ωB97M-V with measured sublimation enthalpies gives the reaction MoO2I2(g) + H2(g) → Mo(s) + O2(g) + 2 HI(g) (remark: this method missed its lab check) a reaction enthalpy at 298 K of 3.71 eV.
LAK with a full core hole on r2SCAN geometries gives an O atom (neighbours Ga at 1.87 Å (which has 4 O), Zn at 2.01 Å (5 O), Zn at 2.02 Å (4 O), Zn at 2.09 Å (4 O)) in In-Ga-Zn oxide (amorphous, 1:1:4 metal atomic ratio) (undefected host, quenched structure no. 3, broadening width 1 eV, energies corrected to reproduce the experimental peak in ZnO) (remark: not checked against measurements; a learned potential made the glass) a peak cross-section of the O K-edge absorption (1st of 3 peaks) of 1.24 Mb, a peak cross-section of the O K-edge absorption (2nd of 3 peaks) of 0.73 Mb and a peak cross-section of the O K-edge absorption (3rd of 3 peaks) of 0.50 Mb.
LAK on r2SCAN geometries predicts that an O atom (bonded to 3 In; 3.26 Å from the defect) at interstitial H (charge -1; as a hydroxyl; nearest metals In at 2.6 Å, In at 2.6 Å, In at 2.8 Å, In at 2.9 Å and In at 3.0 Å) in In-Ga-Zn oxide (amorphous, 10:1:1 metal atomic ratio) (remark: such values missed their lab check; a learned potential made the glass; it may ionize in a larger cell; metals trap two of the electrons, and in HSE06 such forms are almost never as stable as charge +1; includes a lasting rearrangement of the glass) has a quadrupole coupling C_Q of ¹⁷O of 5.13 MHz.
ωB97M-V//ωB97X-D3(BJ) predicts that the gas-phase fragmentation of precursor ion [Si(NC₄H₈)]⁻ to product ion [NC₄H₈]⁻ by neutral loss of Si (ligand: pyrrolidino) (remark: not checked against measurements; a ground state's spin is unsure) has a dissociation energy at 0 K of 3.47 eV.
RPBE//rev-vdW-DF2 predicts that α-quartz SiO2 (P3221) (remark: not checked against measurements) has a harmonic free energy of formation at 200 °C (from solid Si and O2 gas at 1 bar) of -2.277 eV/atom, a harmonic free energy of formation at 300 °C (from solid Si and O2 gas at 1 bar) of -2.215 eV/atom and a harmonic free energy of formation at 400 °C (from solid Si and O2 gas at 1 bar) of -2.152 eV/atom.
RPBE//rev-vdW-DF2 gives the reaction Ir(MeCp)(chd)* → Ir(chd)* + (MeCp)* on Ir(111) precovered with 1.2 (MeCp) per nm² (1.61 nm² cell, chd: 1,3-cyclohexadiene) (remark: the path may rise further; any barrier to entering the layer is left out; only an estimate, as no saddle converged) an energy of the transition state relative to the gas-phase reactant of 2.61 eV.
r2SCAN predicts that an H atom (neighbours Ga at 1.56 Å (which has 3 O), In at 2.42 Å (5 O); nearest O at 2.43 and 2.55 Å) at interstitial H (charge -1; as H on metal; nearest metals Ga at 1.6 Å, Ga at 2.4 Å, In at 2.4 Å, Zn at 2.5 Å and Zn at 3.2 Å) in In-Ga-Zn oxide (amorphous, 1:1:2 metal atomic ratio) (remark: such values missed their lab check, which had only other elements; a learned potential made the glass; usually not the lowest form at this charge) has a quadrupole coupling C_Q of ²H of 0.072 MHz and a field-gradient asymmetry η of 0.02.
r2SCAN gives an O atom (bonded to 2 In and 1 Ga; 2.89 Å from the defect) at an O vacancy holding one H (charge +1; as H on metal; the missing O was bonded to 2 In and 1 Ga; nearest metals In at 2.0 Å, Ga at 2.0 Å, In at 2.1 Å, Ga at 3.0 Å and In at 3.5 Å) in low-density a-InGaZnO₄ (ρ = 5.24 g/cm³) (remark: such values missed their lab check; a learned potential made the glass) a quadrupole coupling C_Q of ¹⁷O of 4.95 MHz and a field-gradient asymmetry η of 0.20.
binary-encounter-Bethe (BEB) theory on Hartree-Fock orbitals with an ωB97M-V threshold predicts that gaseous LiCp (name: (cyclopentadienyl)lithium) (remark: not checked against measurements) has a total electron-impact ionization cross section at 70 eV of 13.2 Å², a total electron-impact ionization cross section at 100 eV of 12.6 Å², a total electron-impact ionization cross section at 200 eV of 9.76 Å², a total electron-impact ionization cross section at 500 eV of 5.64 Å² and a total electron-impact ionization cross section at 1000 eV of 3.40 Å².
HSE06 (partly with r2SCAN force constants) + T-matrix and Boltzmann transport predicts that Zr on Si's site in diamond cubic Si (Fd-3m) (neutral, Zr relaxed off the site) (remark: the same calculation in r2SCAN missed its lab check; rough, as it's largely extrapolated to long waves; from a small supercell, whose images affect the defect strongly) has a lattice thermal conductivity at 300 K (1e21 defects/cm³) of 22.4 W/(m K).
PBEsol on HSE06 geometries gives the O–C complex (O_N–C_Si) in β-Si₃N₄ (charge -2, spin 1/2, on the N site with 3 Si at a mean 1.74 Å, about C1 symmetry, nucleus: O with 2 Si at 1.59 to 1.64 Å, part of the defect, 2.4 Å from the atom with the most spin) an isotropic ¹⁷O hyperfine coupling a of -28.8 MHz, an axial ¹⁷O hyperfine coupling b (A∥ = a + 2b) of -4.50 MHz, a quadrupole coupling eQVzz/h of ¹⁷O of -4.69 MHz and a net spin on the atom (in its Voronoi cell) of 0.032 electrons.
r2SCAN+rVV10 predicts that adsorbed TiF₄ on a fluorinated α-Al₂O₃ (0001) surface carrying 15.3 bridging F atoms per nm² (associative (non-dissociative) adsorption at 0.73 nm⁻²) has a shortest nonbonded distance from adsorbate Ti to surface F of 2.95 Å and a largest change in Ti-F bond length on adsorption of 0.006 Å.
r2SCAN gives a Zn atom (bonded to 4 O; 3.33 Å from the defect) at an O vacancy holding one H (charge -1; as H on metal; the missing O was bonded to 1 Ga and 3 Zn; nearest metals Zn at 1.4 Å, Zn at 1.9 Å, Zn at 2.0 Å, Ga at 2.3 Å and Zn at 3.3 Å) in amorphous GaZnO_x (Ga/Zn = 1/5) (remark: such values missed their lab check; a learned potential made the glass; it may ionize in a larger cell; metals trap two of the electrons, and in HSE06 such forms are almost never as stable as charge +1) a quadrupole coupling C_Q of ⁶⁷Zn of 24.0 MHz and a field-gradient asymmetry η of 0.16.
RPBE//r2SCAN+rVV10 predicts that the etch step *AlCl + *Cl → AlCl2(g) (the Al is an adatom, and takes Cl from the terrace) on RuAl(110) with 6.0 Cl per nm² on its terrace (1.00 nm² cell) (remark: not checked against measurements; its electronic state is in doubt; r2SCAN+rVV10's magnetism here may be an artefact) has a reaction energy (to the adsorbed products, before desorption) of -0.02 eV.
r2SCAN gives an In atom (bonded to 6 O; 3.91 Å from the defect) at interstitial H (charge -1; as H on metal; nearest metals In at 1.8 Å, Zn at 1.9 Å, Ga at 2.7 Å, In at 2.9 Å and In at 3.3 Å) in amorphous In-Ga-Zn oxide (In:Ga:Zn = 3:1:1) (remark: not checked against measurements; a learned potential made the glass; usually not the lowest form at this charge; without the cell's charged background, about 0.2 eV higher per unit of positive charge; with the core hole its sign may differ) an initial-state In 1s binding-energy shift (relative to its element's mean in the defect-free film) of -0.21 eV and an initial-state In 1s binding-energy shift (relative to the same atom without the defect) of 0.06 eV.
DD-r2SCAN gives a native Hf interstitial in m-HfO₂ (overall spin moment 0 μB when the defect charge is 0, 1 μB when it is -1) (remark: a lower electronic state was found; such values missed their lab check) a relaxation energy (charge 0, from the geometry of charge -1) of 0.74 eV, a Huang Rhys factor (charge 0, from the geometry of charge -1) of 45, an effective phonon energy (charge 0, along the 0/-1 configuration coordinate) of 11 meV and an effective phonon energy (charge -1, along the 0/-1 configuration coordinate) of 17 meV.
transition-state theory on optB88-vdW//r2SCAN+rVV10 predicts that methoxo(methyl)bis(methylcyclopentadienyl)hafnium adsorbed on clean Cu(111) (1.48 nm² slab cell, gas phase at 10 Pa) (remark: not checked against measurements) has a log10 of the equilibrium fractional coverage by the intact molecule, ignoring reactions (250 °C) of -4.2.
transition-state theory on r2SCAN+rVV10 predicts that the reaction [C2H5S]* + HfCp(NMe2)3 → NMe2* + [C2H5S]Hf(C5H5)(NMe2)2 (HfCp(NMe2)3 = (cyclopentadienyl)tris(dimethylamido)hafnium) at a full inhibitor layer of ethanethiol (bound by EtSH → C2H5S* + ½ H2; 6.3 per nm²), less one molecule per cell, on bare Ru(0001) (1.57 nm² cell, gas at 10 Pa) (remark: not checked against measurements; from a constrained structure, not a true saddle; with estimated vibrations) has a log10 of the prefactor of the reaction from the adsorbed state in s⁻¹ (250 °C) of 8.4 and a log10 of the rate constant of the reaction from the adsorbed state in s⁻¹ (250 °C) of -32.0.
scalar-relativistic r2SCAN predicts that the Se + Y system (two neutral atoms in free space) (energetically lowest electronic state obtained) has an energy of the next electron configuration found above the lowest (1.4 Å apart) of 0.47 eV and an energy of the next electron configuration found above the lowest (1.5 Å apart) of 0.05 eV.
transition-state theory on r2SCAN+rVV10 predicts that the reaction [C4H7O]* + Ru(dmbd)(CO)3 → [C4H7O]Ru(dmbd)(CO)2* + CO (Ru(dmbd)(CO)3 = tricarbonyl(2,3-dimethylbutadiene)ruthenium) at a full inhibitor layer of butanal (bound by butanal → C4H7O* + ½ H2; 5.6 per nm²) on bare TiN(100) (1.78 nm² cell, gas at 10 Pa) (remark: not checked against measurements; a spectator ligand has slipped on or left its metal; with estimated vibrations) has a Arrhenius activation energy of the reaction from the adsorbed state (250 °C) of 2.97 eV, a log10 of the prefactor of the reaction from the adsorbed state in s⁻¹ (250 °C) of 11.1, a log10 of the rate constant of the reaction from the adsorbed state in s⁻¹ (250 °C) of -17.5, a log10 of the reverse rate constant in s⁻¹ (250 °C) of 12.7 and a log10 of the reaction probability per collision (250 °C) of -31.2.
r2SCAN-D4//ωB97X-D3(BJ) predicts that dissociative electron capture by gaseous NbCl₅(CO) to form the NbCl₅⁻ anion and neutral CO (remark: not checked against measurements) has a thermochemical threshold energy at 0 K of -2.58 eV.
PBEsol ΔSCF on r2SCAN+rVV10 geometries predicts that an S atom (bonded to O and 2 Cl, and to Si of the surface) of intact adsorbed SOCl2 on clean NiSi(010) surface (indexed in Pnma with b as the shortest axis) (surface concentration Γ = 0.89 nm⁻²) (remark: its lab check passed, but had no case like this; the thin slab distorts; the surface is metastable, as it has a lower form; at best metastable, as a reacted form is lower) has a core-level S 2p3/2 binding energy (from the Fermi level, calibrated to one measured line) of 164.05 eV.
rev-vdW-DF2 gives SiClF3 adsorbed on Si-terminated CoSi2(111) (remark: this method missed its lab check) an adsorption energy (negative if bound) of -0.26 eV and a formation energy (against HF(g), SiH4(g), HCl(g) and H2(g)) of -4.90 eV.
HSE06 + transition-state theory with a kT/h prefactor predicts that oxygen vacancy (V_O) close to the interface between amorphous HfO₂ and amorphous SiO₂ (5.5 Å into the amorphous HfO2 from interface 1, total charge 0, reaction: the O vacancy + H2 → 2 H on its cations) (remark: one path at one site in one model; not checked against measurements) has a log10 of the zero-point-corrected reverse rate per second (at 125 °C) of -15.4 and a log10 of the zero-point-corrected reverse rate per second (at 400 °C) of -3.6.